Computed values

Formula, Space group, Case, Functional, Remark, Result
the reaction Ta((CH3)3CN)(N(CH3)2)3* + H* → Ta((CH3)3CN)(N(CH3)2)2* + HN(CH3)2* on Si-terminated TaSi2(10-12), -, -, optB88-vdW//rev-vdW-DF2, "the same calculation in rev-vdW-DF2 missed its lab check; the saddle is only one stage's, and another may be higher; DFT didn't follow the whole path", activation barrier from the separately adsorbed reactants 1.27 eV
the gas-phase dissociative ionization e⁻ + C5Me5H → C9H13⁺ (SMILES CC1=C(C)C(C)=C(C)[CH]1) + CH3 + 2 e⁻, -, parent molecule: pentamethylcyclopentadiene, ωB97M-V//ωB97X-D3(BJ), a ground state's spin is unsure, thermochemical threshold energy at 0 K 10.01 eV
a-In–Ga–Zn–O with cation ratio In:Ga:Zn = 1:3:2, -, "O atom (bonded to 1 In, 1 Ga and 2 Zn; 2.62 Å from the defect) at interstitial H (charge +1; as a hydroxyl; nearest metals Ga at 2.4 Å, Zn at 2.6 Å, In at 2.6 Å, Ga at 2.7 Å and Zn at 2.9 Å)", HSE06 on r2SCAN geometries, such values missed their lab check; a learned potential made the glass, quadrupole coupling C_Q of ¹⁷O -2.76 MHz
reaction Rh(CH3C(O)CC(CH3)O)(acac)* → Rh(acac)* + CH3C(O)CC(CH3)O* on Al/Rh-terminated RhAl(110), -, acac: acetylacetonate, RPBE//rev-vdW-DF2, this method puts whole depositions too far uphill, reaction energy (each species adsorbed separately) 0.06 eV
Rh2Si(101) surface, Pnma, "outer planes as cut: Si/Si/Rh/Rh at depths of 0.0/1.0/1.3/1.5 Å, axes: 5.5 × 3.9 × 7.4 Å", optB88-vdW//rev-vdW-DF2, not checked against measurements, surface energy (at mid-range chemical potentials) 2.1 J/m2
reaction SiF* → F* + Si* on Si-terminated C54-TiSi2(111) precovered with 8.8 Si per nm², -, 1.36 nm² cell, RPBE//rev-vdW-DF2, not checked against measurements, reaction energy (each species adsorbed separately) 0.07 eV
a-In–Ga–Zn–O with cation ratio In:Ga:Zn = 1:1:4, -, "O atom (bonded to 2 Ga and 1 Zn at 1.85 to 1.92 Å), defect-free, quenched sample 1", r2SCAN with semicore states, such values missed their lab check; a learned potential made the glass, quadrupole coupling C_Q of ¹⁷O 5.59 MHz
Cr3Si-type Nb3Al, -, -, rev-vdW-DF2, not checked against measurements, harmonic free energy of formation at 200 °C -0.174 eV/atom; harmonic free energy of formation at 300 °C -0.174 eV/atom; harmonic free energy of formation at 400 °C -0.174 eV/atom